hexagonal gallium nitride, As-Zn pair (As_N–Zn_Ga), charge 0, spin 1/2, about Cs symmetry, nucleus: Ga with 3 N at 1.92 to 1.93 Å and 1 As at 2.29 Å, 2.29 Å from the atom with the most spin
functional: DD-PBE0 on HSE06 geometries
⁶⁹Ga quadrupole coupling constant: 15.6 MHz
net spin within the atom's Voronoi cell: 0.011 electrons

monoclinic gallium oxide, Ca-Cl pair (Ca_Ga–Cl_O), charge +2, spin 1, on the Ga site with 4 O at a mean 1.84 Å and the O site with 3 Ga at a mean 1.91 Å, about C1 symmetry, nucleus: Ga with 6 O at 1.88 to 2.07 Å, 3.89 Å from the atom with the most spin
functional: r²SCAN on HSE06 geometries
⁶⁹Ga quadrupole coupling constant: -27.0 MHz
net spin within the atom's Voronoi cell: -0.010 electrons

alpha-alumina, Ga-Y pair (Ga_Al–Y_Al), charge +1, spin 1/2, about C1 symmetry, nucleus: Ga with 5 O at 1.84 to 2.10 Å, part of the defect, 2.44 Å from the atom with the most spin
functional: DD-PBE0 on HSE06 geometries
⁶⁹Ga quadrupole coupling constant: 26.6 MHz
net spin within the atom's Voronoi cell: -0.003 electrons